Calculated properties

a-SiO<sub>2</sub> with 4.1 surface OH sites per nm², band of the torsion of OH bonded to Si (one mode per cell) at the reacting site before the step O-H* + Si(nPr)(OMe)3 → O-Si(OMe)3* + C3H8, in-plane cell area of 1.5 nm²; rev-vdW-DF2 (remark: not checked against measurements; one small patch, and a learned potential made the glass; less sure, as it couples to atoms that were held); IR band intensity per simulation cell (electric field along the surface normal): 18 km/mol
monoclinic ZrO<sub>2</sub> (P2<sub>1</sub>/c), Te<sub>O</sub>, charge +1, spin 1/2, on the O site with 3 Zr at a mean 2.09 Å, about C1 symmetry, nucleus: O with 3 Zr at 2.05 to 2.18 Å, 3.24 Å from the atom with the most spin; DD-PBE0 on HSE06 geometries (remark: this charge is never the stable one); ¹⁷O hyperfine coupling (A<sub>xx</sub> + A<sub>yy</sub> + A<sub>zz</sub>)/3: -5.58 MHz; A<sub>dip</sub>(¹⁷O) (A∥ = A<sub>iso</sub> + 2A_dip): -2.64 MHz; C<sub>Q</sub>(¹⁷O): -0.80 MHz; spin-up minus spin-down electron count in the atom's Voronoi cell: 0.027 electrons
zinc-blende ZnTe, P<sub>Te</sub>-H<sub>i</sub> associate, charge 0, C3v symmetry, local vibrational mode: the highest of 7 found about its light atoms, mainly a stretch of P-H; r2SCAN meta-GGA (remark: the defect has a further local mode, which wasn't calculated); harmonic vibrational frequency: 2230 1/cm; ω<sub>harm</sub> (64-site cell, 1 k-point): 2249 1/cm; harmonic LVM frequency ω after D-for-H substitution at the defect: 1600 1/cm
zinc-blende GaAs, As<sub>Ga</sub>-Be<sub>Ga</sub> associate, charge +1, Cs symmetry, local vibrational mode: the highest of 3; RPBE at r²SCAN's lattice; ω<sub>harm</sub> (64-site cell, 1 k-point): 537 1/cm
TaSi<sub>2</sub> (P6<sub>2</sub>22), N bound to the Ta vacancy; RPBE on rescaled r²SCAN geometries (remark: not checked against measurements); log₁₀ c<sub>v</sub> for 50% N trapping at 100 °C (c<sub>v</sub> in vacancies per host atom): -13.8; log₁₀ c<sub>v</sub> for 50% N trapping at 400 °C (c<sub>v</sub> in vacancies per host atom): -7.9; log₁₀ c<sub>v</sub> for 50% N trapping at 800 °C (c<sub>v</sub> in vacancies per host atom): -5.2
GaSb (F-43m), tensile axis ∥ [211], all other σ<sub>ij</sub> = 0; RPBE; σ<sub>true</sub> at 15% tensile strain: 7.13 GPa; σ<sub>true</sub> at 17.5% tensile strain: 7.33 GPa; σ<sub>true</sub> at 20% tensile strain: 7.06 GPa
monoclinic HfO<sub>2</sub>(010) film with Mo(110) top and bottom electrodes and 5.6 × 10¹⁴ cm⁻² of extra oxygen, O vacancy (4.4 Å into the monoclinic HfO2(010) from the electrode's outer plane; nearest its centre are Hf at 2.1 Å, Hf at 2.1 Å and Hf at 2.2 Å) in a stack; PBEsol on r²SCAN geometries (remark: atoms' shifts narrowly missed their lab check; one small model of the interface); initial-state contribution to the defect-induced Hf 4f binding-energy shift ΔE<sub>B</sub> of an individual atom 2.1 Å from the defect center (algebraically lower of 2 distinct shifts at that distance): -0.26 eV; defect-induced Hf 4f XPS binding energy shift in the initial-state approximation for the one atom of the higher-valued of 2 types located 2.1 Å from the center of the defect: -0.04 eV; initial-state contribution to the defect-induced Hf 4f binding-energy shift ΔE<sub>B</sub> of an individual atom 2.2 Å from the defect center (algebraically lower of 2 distinct shifts at that distance): -0.25 eV; defect-induced Hf 4f XPS binding energy shift in the initial-state approximation for the one atom of the higher-valued of 2 types located 2.2 Å from the center of the defect: -0.14 eV; initial-state contribution to the defect-induced O 1s binding-energy shift ΔE<sub>B</sub> of an individual atom 2.5 Å from the defect center (algebraically lower of 2 distinct shifts at that distance): 0.06 eV; defect-induced O 1s XPS binding energy shift in the initial-state approximation for the one atom of the higher-valued of 2 types located 2.5 Å from the center of the defect: 0.21 eV
amorphous In-Zn oxide (In:Zn = 1:5), Zn atom (bonded to 4 O at 1.98 to 2.07 Å), defect-free, quenched sample 6; r²SCAN with semicore states (remark: such values missed their lab check; a learned potential made the glass); nuclear quadrupole coupling constant C_Q of ⁶⁷Zn: 21.3 MHz
bare (0001)-oriented β-Si<sub>3</sub>N<sub>4</sub> surface, surface N atom (bonded to 2 Si, and to C of the adsorbate; 0.3 Å below the adsorbate-free surface's top heavy atom) beside reacted CHF3 (split into CHF (on N) and 2 × F (on Si)), adsorbed at an areal density of 0.67/nm²; HSE06 ΔSCF on r²SCAN+rVV10 geometries (remark: its lab check passed, but had no case like this; the surface is metastable, as it has a lower form; other products may be lower; less sure, as electrons probably drifted into a level that the hole pulls down); N 1s binding energy (referenced to the vacuum level of the adsorbate-free surface, calibrated to one measured line): 405.37 eV; N 1s BE shift from the substrate signal: 2.71 eV
hexagonal InN (P63mc) in which O substitutes for 1.39% of the N (dopant concentration 4.5×10²⁰ cm⁻³), neutral dopants arranged periodically, fixed undoped r2SCAN cell, without spin-orbit interaction; TASK on r²SCAN geometries (remark: not checked against measurements); E<sub>F</sub> − E<sub>CBM</sub> of the pure host at equal electron concentration with a homogeneous compensating background charge: 1.181 eV
hexagonal La2O3 (P-3m1), Cu on La's site, net spin 1 μB at charge +1 and 0 μB at charge 0; HSE06 hybrid DFT (remark: it has rearranged away from the named sites; the same atoms are lower as another defect; such energies were too low in their lab check); vertical transition energy for radiative electron capture, initial charge state +1: 3.42 eV
elementary step CH<sub>3</sub>CNC(CH)CH<sub>2</sub>* → CH<sub>2</sub>C(CH)N* + CH<sub>3</sub>C* over Al/Cu-terminated CuAl<sub>2</sub>(101) (θ phase); r²SCAN+rVV10//rev-vdW-DF2 (remark: the same calculation in rev-vdW-DF2 missed its lab check; the surface itself rearranges); barrier height from the adsorbed reactant to the transition state: 0.89 eV
aqueous GeH(SiH<sub>3</sub>)<sub>2</sub>-OH + H<sub>3</sub>PO<sub>4</sub> reaction (Ge–O cleavage, SiGe cluster model), 1 M etchant, 3 more waters treated explicitly, associative channel, distinct from the lowest-lying path found; r²SCAN-D4/SMD//B3LYP-D4 (remark: this method missed its lab check); free energy of activation ΔG<sub>act</sub> (25 °C, max. rise from reactants or any prior minimum): 48.8 kJ/mol
bare silicon (001) surface with a 2×1 reconstruction, band of the Sn-H stretch of SnH bonded to three Si (one mode per cell) at the reacting site after the step GeH4(g) → GeH3* + H* (at the two atoms of one dimer (bare Si and bare Sn)), in-plane cell area of 2.4 nm²; rev-vdW-DF2 (remark: the product may have lower forms); harmonic frequency: 1784 1/cm
fluorinated bixbyite Y2O3(111), with 3.1 F per nm², reaction Y* + F* + HNMe2(g) → Y(NMe2)* + HF(g) at a top Y atom (originally bonded to 3 O and 3 F), 1.94 nm² cell; HSE06-D3(BJ)//r²SCAN+rVV10 (remark: not checked against measurements); reaction energy of the ligand's uptake: 1.88 eV
monoclinic HfO2 (P21/c), Lu on Hf's site next to W on Hf's site, charge -1, spin 1, about C1 symmetry, nucleus: Hf with 7 O at 2.04 to 2.24 Å, 3.4 Å from the atom with the most spin; DD-PBE0 on HSE06 geometries; spin-up minus spin-down electron count in the atom's Voronoi cell: 0.004 electrons
α-AlF3(11-20), ligand transfer F* + Hhfac → hfac* + HF, which hands hfac to a top Al atom (originally bonded to 5 F), 1.39 nm² cell; transition-state theory on rev-vdW-DF2//r²SCAN+rVV10 (remark: r2SCAN+rVV10 missed its lab check on barriers); common logarithm of the elementary-step rate constant in s⁻¹ at 150 °C, referenced to the adsorbed state: -2.1; common logarithm of the elementary-step rate constant in s⁻¹ at 250 °C, referenced to the adsorbed state: 0.9; common logarithm of the elementary-step rate constant in s⁻¹ at 350 °C, referenced to the adsorbed state: 3.0
Cl dopant at the O site of amorphous In-Ga-O with cation ratio In:Ga = 1:5, site mean; HSE06 hybrid DFT (remark: a learned potential made the glass; not checked against measurements; a lower hop is often missed; one hop doesn't show how mobile it is; the sites that gave a value needn't be typical); minimum Cl jump barrier, charge state +1: 2.08 eV
first intermediate in the aqueous cleavage of the Ge-Ge bond of Ge(OGeH3)3-GeH3 (a cluster model of germanium under its native oxide) by F⁻, 3 further explicit waters, etchant at 1 mol/L, associative path; at this point: adduct; B3LYP-D4/C-PCM; Ge–Ge_LG distance (LG: leaving group): 2.432 Å; new Ge–F bond length: 1.987 Å; bond angle between the newly attached and departing groups: 86 deg
Mo(110) (clean surface), N atom (in C10H24N3W; bonded to 2 C and W) of reacted W(NtBu)2(NMe2)2 (split into C10H24N3W (on Mo) and C2H6N (on Mo)), adsorbed at an areal density of 0.65/nm²; r²SCAN+rVV10 (remark: other products may be lower); distance from N to its nearest bonded C neighbour: 1.45 Å; N-C bond length (max): 1.46 Å; N–W bond length: 1.97 Å; z − z(top heavy atom of the adsorbate-free surface): 3.5 Å
subsurface interstitial O under the Ru(0001) surface, the most weakly bound atom of an adsorbed layer of 15.7 O atoms/nm² (9 per cell), with the others left on the surface, most stable site 2.15 to 4.3 Å deep; rev-vdW-DF2; lowest of three vibrational eigenfrequencies with only the O atom free to move: 600 1/cm; O vibrational frequency (second highest of three modes, frozen lattice): 616 1/cm; frozen-host frequency of the hardest of the three vibrational modes of the oxygen atom: 732 1/cm
beta-Ga<sub>2</sub>O<sub>3</sub>, Al<sub>Ga</sub>-Zn<sub>Ga</sub> associate, q = 0, S = 1/2, 4-fold and 6-fold coordinated Ga sites with mean O–Ga distances of 1.84 and 2.00 Å, approximate C1 symmetry; PBEsol on HSE06 geometries; spin population summed over all Al atoms: 0.00 electrons; spin population summed over all Ga atoms: -0.01 electrons; spin population summed over all O atoms: 1.00 electrons; spin population summed over all Zn atoms: 0.02 electrons
(0001) face of wurtzite-structure ZnO after hydroxylation, carrying 5.6 OH bridges per nm², Cl atom (bonded to O and Zn of the surface; accepting an H bond from O) of reacted Cl2 (split into Cl (on Zn) and Cl (on O and Zn)), adsorbed at an areal density of 0.92/nm²; r²SCAN on r²SCAN+rVV10 geometries (remark: the slab has an unscreened polarization field; other products may be lower; less sure, as electrons probably drifted into a level that the hole pulls down); QTAIM charge of Cl in the presence of the core hole, including the hole's charge: 0.46 e; Bader electron gain ΔN of the adsorbate in response to core ionization (overestimates the transferred charge): 0.56
(100) face of germanium in the 2×1 reconstruction, with each dimer passivated by one OH and one H and OH confined to one side of the row, etch step (*Ge)2(*GeH)Ge(OH) + HBr(g) → (*Ge)2(*GeH)GeBr + H2O(g) (HBr replacing OH), at the Ge whose 1.80 Å bond ruptures, initially bound to O at 1.80 Å and to Ge at 2.44, 2.45 and 2.52 Å, lateral cell area 1.28 nm²; HSE06-D3(BJ)//r²SCAN+rVV10 with a ωB97M-V cluster correction (remark: not checked against measurements; a proton is already shared or passed in the adsorbed state); pre-reaction adsorption energy (negative = favorable): -0.92 eV
an O vacancy near the interface of orthorhombic HfO2(100) on amorphous Al2O3, 0.7 Å into the amorphous Al2O3 from interface 1, total charge +1, reaction: H in the O vacancy → the vacancy + H on a nearby anion; HISS + transition-state theory with a kT/h prefactor (remark: one path at one site in one model; an end point may not be fully relaxed; not checked against measurements); lg(k<sub>f</sub>/s⁻¹), ZPE-corrected, at 125 °C: -36.0; lg(k<sub>f</sub>/s⁻¹), ZPE-corrected, at 400 °C: -15.8
B impurity at the Sigma 11 (113) symmetric tilt boundary about [1-10] in fcc Ag, most stable solute configuration, Γ = 1/0.70 atoms/nm²; r2SCAN meta-GGA; shortest B-Ag distance from the solute: 2.27 Å; atoms-in-molecules (AIM) charge of the B solute atom: -0.13 e; V<sub>Voronoi</sub> of the B solute: 11.1 Å^3
Al (Fm-3m), Fe<sub>Al</sub>; r2SCAN meta-GGA; μ(Fe): 2.31 Bohr magnetons; relaxation volume: -8.0 Å^3; minimum Fe-Al distance: 2.76 Å
P penetration into stepped Ir(211), 1.4 P atoms/nm², from the lowest-energy site within 2.15 Å below the surface to the lowest-energy site at a depth of 2.15–4.3 Å; rev-vdW-DF2 (remark: not checked against measurements; a host atom moved far off its site; metastable, as a structure with a displaced host atom lies lower; the saddle leads to a state with a displaced host atom; not the effective barrier, as the route passes a lower minimum that would trap the atom); saddle-point energy relative to the initial site, ZPE not included: 2.95 eV
amorphous InGaZnO4 of low density (4.75 g/cm³), O atom (bonded to 2 In and 1 Ga; 3.44 Å from the defect) at an O vacancy (charge +2; the missing O was bonded to 2 Ga and 2 Zn; nearest metals Ga at 1.7 Å, Zn at 2.1 Å, Ga at 2.5 Å, Zn at 2.7 Å and Ga at 3.1 Å); r2SCAN meta-GGA (remark: not checked against measurements; a learned potential made the glass; includes a lasting rearrangement of the glass; without the cell's charged background, about 0.2 eV higher per unit of positive charge; with the core hole its sign may differ); ΔE<sub>B</sub>(O 1s, initial state) with respect to the pristine-film O average: -0.17 eV; initial-state chemical shift of the O 1s XPS binding energy from the same atom's defect-free value: -0.06 eV
galena (PbS), Cr<sub>i</sub>; DD-RSH-CAM; nearest-neighbor Cr-S distance (charge state +2): 2.44 Å; nearest-neighbor Cr-S distance (charge state +1): 2.54 Å
polar orthorhombic ZrO<sub>2</sub> (space group 29) with a cation-site Ce fraction of 12.5%, (001) layer under equibiaxial strain of -2%, one Zr<sub>28</sub>Ce<sub>4</sub>O<sub>64</sub> special quasi-random cell, domain-wall-free switching with interchange of spacer and polar sublayers; DFT-LDA (remark: the same calculation in r2SCAN+rVV10 missed its lab check; real films switch at far lower fields); E<sub>c</sub> (intrinsic, max. path slope, forward): 8.3 MV/cm; intrinsic coercive field from max. dE/dP along the path, backward switching: 8.6 MV/cm
a-InZnO (In:Zn = 5:1), In atom (with a share of the trapped electrons; neighbours O at 2.06, 2.06, 2.15 and 2.41 Å; nearest metal In at 2.83 Å; 4.22 Å from the defect) at interstitial H (charge -1; as a hydroxyl; nearest metals In at 2.6 Å, In at 3.0 Å, In at 3.0 Å, In at 3.3 Å and In at 3.3 Å); LAK on r²SCAN geometries (remark: such values missed their lab check, which had only other elements; a learned potential made the glass; the structure isn't a minimum in HSE06; it may ionize in a larger cell; metals trap two of the electrons, and in HSE06 such forms are almost never as stable as charge +1; includes a lasting rearrangement of the glass); C_Q (e²qQ/h) of ¹¹⁵In: 208 MHz; electric field gradient asymmetry parameter: 0.57